First-principles data

At the LDA on r²SCAN+rVV10 geometries level, the 90° H-T (head-to-tail) DW with wall plane (101) in Hf₀.₅Zr₀.₅O₂ (Pca2_1, No. 29) (a twin that exchanges a and c, by the operation (c,b,a), cations ordered in planes that alternate along b) (remark: not checked against measurements) shows a wall energy of 341 mJ/m² and a barrier for the whole wall to move one step (with oxygen staying in its cation tetrahedron) of 147.8 mJ/m². At the rev-vdW-DF2//r²SCAN+rVV10 level, H2 adsorbed on bare (111) face of copper (0.88 nm² periodic slab model) (remark: this method missed its lab check on desorption) shows a molecular adsorption energy (negative if bound) of -0.04 eV. According to r2SCAN meta-GGA, interstitial H next to interstitial N in wurtzite GaN (P63mc) (charge +1, C1 symmetry, local vibrational mode: the 2nd highest of 7, a bend or wag of H across its bond to N) has an isotope shift of the harmonic wavenumber (D in place of the defect's H) of -386.5 cm-1, a harmonic H/D wavenumber ratio (D in place of the defect's H) of 1.338, an isotope shift of the harmonic wavenumber (¹⁵N in place of ¹⁴N at the defect's N) of -2.2 cm-1 and an isotope shift of the harmonic wavenumber (¹⁵N in place of ¹⁴N at an N 1.34 Å from the defect's N) of -3.5 cm-1. According to ωB97M-V//r²SCAN+rVV10, (di-sec-butylamino)silane adsorbed on α-cristobalite SiO2(101) with 4.9 single silanols per nm² (molecular adsorption, coverage 0.61 nm⁻²) (remark: the same calculation in r2SCAN+rVV10 missed its lab check) has an adsorption energy (negative if bound) of -0.79 eV.